First-principles data

- H_i in the interfacial region of SiO2 on Si(111), 5.3 Å into the amorphous SiO2 from interface 2, bonded to 1 O at charge +1, bonded to 1 Si at charge -1: TASK (remark: one site in one model; shallow levels aren't counted) equilibrium trap charge state with EF at Ev of Si 1 e, stable charge state with the Fermi level at the conduction band minimum of Si -1 e